Compound & System & Method & Remark & Adsorption energy, with more negative values meaning stronger binding [eV] & Adsorption energy difference from the bare surface (positive if weaker) [eV] \\
\hline
Rh(Me-amd)(CO)2 adsorbed on Rh(111) precovered with 5.1 C2H5 per nm² & 1.57 nm² cell, Me-amd: N,N'-dimethylacetamidinate & RPBE//rev-vdW-DF2 & the same calculation in rev-vdW-DF2 missed its lab check on clean surfaces; a ligand is bound by another atom than usual & 1.78 & 2.75 \\